Relaxed structures from a DFT study of WS2 (P63/mmc); 2H polytype, in tension along [2-1-10]

They can include metastable forms, forms that only their symmetry keeps from distorting, and reference structures, such as a clean host or a free molecule. Many lattices were held, and may come from another functional.

The crystal (WS2), relaxed in r2SCAN+rVV10 with its tensile strain held at 1% and its other strains free:
{"group": "Cmcm", "cell": {"a": 3.202, "b": 5.478, "c": 12.465}, "sites": [["S", "8f", 0, 0.3325, 0.125], ["W", "4c", 0, 0.3334, 0.75]]}

The crystal (WS2), relaxed in r2SCAN+rVV10 with its tensile strain held at 2.5% and its other strains free:
{"group": "Cmcm", "cell": {"a": 3.25, "b": 5.459, "c": 12.437}, "sites": [["S", "8f", 0, 0.1694, 0.1253], ["W", "4c", 0, 0.1657, 0.75]]}

The crystal (WS2), relaxed in r2SCAN+rVV10 with its tensile strain held at 5% and its other strains free:
{"group": "Cmcm", "cell": {"a": 3.329, "b": 5.423, "c": 12.383}, "sites": [["S", "8f", 0, 0.3265, 0.6255], ["W", "4c", 0, 0.3364, 0.25]]}

The crystal (WS2), relaxed in r2SCAN+rVV10 with its tensile strain held at 7.5% and its other strains free:
{"group": "Cmcm", "cell": {"a": 3.408, "b": 5.387, "c": 12.323}, "sites": [["S", "8f", 0, 0.3219, 0.6258], ["W", "4c", 0, 0.3392, 0.25]]}

The crystal (WS2), relaxed in r2SCAN+rVV10 with its tensile strain held at 10% and its other strains free:
{"group": "Cmcm", "cell": {"a": 3.487, "b": 5.345, "c": 12.264}, "sites": [["S", "8f", 0, 0.1842, 0.1259], ["W", "4c", 0, 0.157, 0.75]]}

The crystal (WS2), relaxed in r2SCAN+rVV10 with its tensile strain held at 12.5% and its other strains free:
{"group": "Cmcm", "cell": {"a": 3.567, "b": 5.295, "c": 12.208}, "sites": [["S", "8f", 0, 0.3083, 0.6262], ["W", "4c", 0, 0.3479, 0.25]]}

The crystal (WS2), relaxed in r2SCAN+rVV10 with its tensile strain held at 15% and its other strains free:
{"group": "Cmcm", "cell": {"a": 3.646, "b": 5.24, "c": 12.154}, "sites": [["S", "8f", 0, 0.2978, 0.1264], ["W", "4c", 0, 0.3553, 0.75]]}

The crystal (WS2), relaxed in r2SCAN+rVV10 with its tensile strain held at 17.5% and its other strains free:
{"group": "Cmcm", "cell": {"a": 3.725, "b": 5.166, "c": 11.857}, "sites": [["S", "8f", 0, 0.2147, 0.6243], ["W", "4c", 0, 0.4334, 0.25]]}

The crystal (WS2), relaxed in r2SCAN+rVV10 with its tensile strain held at 16.25% and its other strains free:
{"group": "Cmcm", "cell": {"a": 3.685, "b": 5.205, "c": 11.959}, "sites": [["S", "8f", 0, 0.2908, 0.1249], ["W", "4c", 0, 0.0585, 0.75]]}

The crystal (WS2), relaxed in r2SCAN+rVV10 with its tensile strain held at 15.62% and its other strains free:
{"group": "Cmcm", "cell": {"a": 3.665, "b": 5.225, "c": 12.106}, "sites": [["S", "8f", 0, 0.282, 0.6261], ["W", "4c", 0, 0.3702, 0.25]]}

The crystal (WS2), relaxed in r2SCAN+rVV10 with its tensile strain held at 15.31% and its other strains free:
{"group": "Cmcm", "cell": {"a": 3.656, "b": 5.232, "c": 12.116}, "sites": [["S", "8f", 0, 0.2843, 0.1261], ["W", "4c", 0, 0.3683, 0.75]]}

The crystal (WS2), relaxed in r2SCAN+rVV10 with its tensile strain held at 15.93% and its other strains free:
{"group": "Cmcm", "cell": {"a": 3.675, "b": 5.214, "c": 12.091}, "sites": [["S", "8f", 0, 0.2751, 0.626], ["W", "4c", 0, 0.3766, 0.25]]}

The crystal (WS2), relaxed in r2SCAN+rVV10 with its tensile strain held at 16.88% and its other strains free:
{"group": "Cmcm", "cell": {"a": 3.705, "b": 5.192, "c": 11.883}, "sites": [["S", "8f", 0, 0.2166, 0.6243], ["W", "4c", 0, 0.4334, 0.25]]}

The crystal (WS2), relaxed in r2SCAN+rVV10 with its tensile strain held at 16.57% and its other strains free:
{"group": "Cmcm", "cell": {"a": 3.696, "b": 5.204, "c": 11.954}, "sites": [["S", "8f", 0, 0.2088, 0.1249], ["W", "4c", 0, 0.4419, 0.75]]}

The crystal (WS2), relaxed in r2SCAN+rVV10 with its tensile strain held at 20% and its other strains free:
{"group": "Cmcm", "cell": {"a": 3.804, "b": 5.092, "c": 11.81}, "sites": [["S", "8f", 0, 0.2142, 0.1246], ["W", "4c", 0, 0.4294, 0.75]]}

The crystal (WS2), relaxed in r2SCAN+rVV10 with its tensile strain held at 17.19% and its other strains free:
{"group": "Cmcm", "cell": {"a": 3.715, "b": 5.181, "c": 11.912}, "sites": [["S", "8f", 0, 0.2239, 0.6247], ["W", "4c", 0, 0.4254, 0.25]]}

The crystal (WS2), relaxed in r2SCAN+rVV10 with its tensile strain held at 18.75% and its other strains free:
{"group": "Cmcm", "cell": {"a": 3.765, "b": 5.143, "c": 11.865}, "sites": [["S", "8f", 0, 0.208, 0.6247], ["W", "4c", 0, 0.4391, 0.25]]}

The crystal (WS2), relaxed in r2SCAN+rVV10 with its tensile strain held at 18.12% and its other strains free:
{"group": "Cmcm", "cell": {"a": 3.745, "b": 5.158, "c": 11.867}, "sites": [["S", "8f", 0, 0.2872, 0.1245], ["W", "4c", 0, 0.0649, 0.75]]}

The crystal (WS2), relaxed in r2SCAN+rVV10 with its tensile strain held at 17.81% and its other strains free:
{"group": "Cmcm", "cell": {"a": 3.735, "b": 5.165, "c": 11.873}, "sites": [["S", "8f", 0, 0.2866, 0.1245], ["W", "4c", 0, 0.0651, 0.75]]}

The crystal (WS2), relaxed in r2SCAN+rVV10 with its tensile strain held at 19.38% and its other strains free:
{"group": "Cmcm", "cell": {"a": 3.785, "b": 5.12, "c": 11.852}, "sites": [["S", "8f", 0, 0.2141, 0.6248], ["W", "4c", 0, 0.4315, 0.25]]}

The crystal (WS2), relaxed in r2SCAN+rVV10 with its tensile strain held at 25% and its other strains free:
{"group": "Cmcm", "cell": {"a": 3.963, "b": 4.895, "c": 11.704}, "sites": [["S", "8f", 0, 0.2198, 0.6247], ["W", "4c", 0, 0.4104, 0.25]]}

The crystal (WS2), relaxed in r2SCAN+rVV10 with its tensile strain held at 22.5% and its other strains free:
{"group": "Cmcm", "cell": {"a": 3.884, "b": 5.008, "c": 11.739}, "sites": [["S", "8f", 0, 0.2818, 0.1245], ["W", "4c", 0, 0.08, 0.75]]}

The crystal (WS2), relaxed in rev-vdW-DF2 with its tensile strain held at 1% and its other strains free:
{"group": "Cmcm", "cell": {"a": 3.202, "b": 5.48, "c": 12.411}, "sites": [["S", "8f", 0, 0.3326, 0.6233], ["W", "4c", 0, 0.3333, 0.25]]}

The crystal (WS2), relaxed in rev-vdW-DF2 with its tensile strain held at 2.5% and its other strains free:
{"group": "Cmcm", "cell": {"a": 3.25, "b": 5.462, "c": 12.381}, "sites": [["S", "8f", 0, 0.3309, 0.6236], ["W", "4c", 0, 0.334, 0.25]]}

The crystal (WS2), relaxed in rev-vdW-DF2 with its tensile strain held at 5% and its other strains free:
{"group": "Cmcm", "cell": {"a": 3.329, "b": 5.428, "c": 12.327}, "sites": [["S", "8f", 0, 0.3268, 0.1239], ["W", "4c", 0, 0.3361, 0.75]]}

The crystal (WS2), relaxed in rev-vdW-DF2 with its tensile strain held at 7.5% and its other strains free:
{"group": "Cmcm", "cell": {"a": 3.408, "b": 5.391, "c": 12.27}, "sites": [["S", "8f", 0, 0.3215, 0.1242], ["W", "4c", 0, 0.3393, 0.75]]}

The crystal (WS2), relaxed in rev-vdW-DF2 with its tensile strain held at 10% and its other strains free:
{"group": "Cmcm", "cell": {"a": 3.488, "b": 5.348, "c": 12.218}, "sites": [["S", "8f", 0, 0.3149, 0.1245], ["W", "4c", 0, 0.3433, 0.75]]}

The crystal (WS2), relaxed in rev-vdW-DF2 with its tensile strain held at 12.5% and its other strains free:
{"group": "Cmcm", "cell": {"a": 3.567, "b": 5.298, "c": 12.163}, "sites": [["S", "8f", 0, 0.3069, 0.1247], ["W", "4c", 0, 0.3485, 0.75]]}

The crystal (WS2), relaxed in rev-vdW-DF2 with its tensile strain held at 15% and its other strains free:
{"group": "Cmcm", "cell": {"a": 3.646, "b": 5.241, "c": 12.107}, "sites": [["S", "8f", 0, 0.2964, 0.125], ["W", "4c", 0, 0.3557, 0.75]]}

The crystal (WS2), relaxed in rev-vdW-DF2 with its tensile strain held at 17.5% and its other strains free:
{"group": "Cmcm", "cell": {"a": 3.725, "b": 5.174, "c": 11.777}, "sites": [["S", "8f", 0, 0.2041, 0.6226], ["W", "4c", 0, 0.443, 0.25]]}

The crystal (WS2), relaxed in rev-vdW-DF2 with its tensile strain held at 16.25% and its other strains free:
{"group": "Cmcm", "cell": {"a": 3.686, "b": 5.207, "c": 11.88}, "sites": [["S", "8f", 0, 0.211, 0.1232], ["W", "4c", 0, 0.4385, 0.75]]}

The crystal (WS2), relaxed in rev-vdW-DF2 with its tensile strain held at 15.62% and its other strains free:
{"group": "Cmcm", "cell": {"a": 3.666, "b": 5.224, "c": 11.9}, "sites": [["S", "8f", 0, 0.2048, 0.1232], ["W", "4c", 0, 0.4456, 0.75]]}

The crystal (WS2), relaxed in rev-vdW-DF2 with its tensile strain held at 15.31% and its other strains free:
{"group": "Cmcm", "cell": {"a": 3.656, "b": 5.231, "c": 12.063}, "sites": [["S", "8f", 0, 0.2808, 0.6246], ["W", "4c", 0, 0.3706, 0.25]]}

The crystal (WS2), relaxed in rev-vdW-DF2 with its tensile strain held at 15.93% and its other strains free:
{"group": "Cmcm", "cell": {"a": 3.676, "b": 5.224, "c": 11.819}, "sites": [["S", "8f", 0, 0.1984, 0.6225], ["W", "4c", 0, 0.4519, 0.25]]}

The crystal (WS2), relaxed in rev-vdW-DF2 with its tensile strain held at 20% and its other strains free:
{"group": "Cmcm", "cell": {"a": 3.805, "b": 5.1, "c": 11.682}, "sites": [["S", "8f", 0, 0.2107, 0.6223], ["W", "4c", 0, 0.4321, 0.25]]}

The crystal (WS2), relaxed in rev-vdW-DF2 with its tensile strain held at 22.5% and its other strains free:
{"group": "Cmcm", "cell": {"a": 3.884, "b": 5.004, "c": 11.645}, "sites": [["S", "8f", 0, 0.2131, 0.1226], ["W", "4c", 0, 0.423, 0.75]]}

The crystal (WS2), relaxed in rev-vdW-DF2 with its tensile strain held at 25% and its other strains free:
{"group": "Cmcm", "cell": {"a": 3.963, "b": 4.887, "c": 11.656}, "sites": [["S", "8f", 0, 0.2153, 0.1236], ["W", "4c", 0, 0.412, 0.75]]}

The crystal (WS2), relaxed in rev-vdW-DF2 with its tensile strain held at 21.25% and its other strains free:
{"group": "Cmcm", "cell": {"a": 3.844, "b": 5.055, "c": 11.686}, "sites": [["S", "8f", 0, 0.212, 0.6227], ["W", "4c", 0, 0.4276, 0.25]]}
